Formula & Space group & Method & Remark & Enthalpy of formation [eV per atom] \\
\hline
Mg$_6$CdZnO$_8$ & P2/m, No. 10 & r2SCAN & - & -2.6 \\
ZrTaMo2Si8 & C222 & PBE & doubtful: it includes the strain energy of another functional's geometry & -0.4 \\
W3MoSe4Te4 & Pm & r²SCAN+rVV10 & doubtful: it includes the strain energy of another functional's geometry & -0.4 \\
HfSnS$_2$Se$_2$ & P2/m, No. 10 & PBE+D3(BJ) & - & -0.9 \\
Pb$_4$TeSe$_3$ & Pm-3m, No. 221 & PBE & - & -0.5 \\
La$_4$Ag$_8$MgIn$_3$ & Pm-3m, No. 221 & PBE & - & -0.3 \\
SeS5 & P1 & PBE+D3(BJ) & - & -0.1 \\
Pd$_2$Pt$_4$Ge$_3$ & Amm2, No. 38 & PBE & - & -0.4 \\